DFT results

Au$_2$TiZn [P4/mmm] | r2SCAN meta-GGA | maximum on-site magnetic moment 1.21 μB | J$_s$ 0.00 T | absolute value of the spin polarization at E$_F$ 0.0 % | energy of the lowest non-ferromagnetic order relative to the ferromagnetic state -111.6 meV per magnetic atom